Simulation summary

- bare C54-TiSi2(001), Ti atom (bonded to 4 F, and to 2 Si of the surface) of intact adsorbed TiF4, coverage 0.64 per nm²: PBEsol ΔSCF on r²SCAN+rVV10 geometries (remark: not checked against measurements; the thin slab distorts; the surface is metastable, as it has a lower form; less sure for a transition metal in a compound) core-level Ti 2p3/2 binding-energy shift (relative to Ti bonded to 4 F in gaseous TiF4, after adding the adsorbate-free surface's work function) -7.54 eV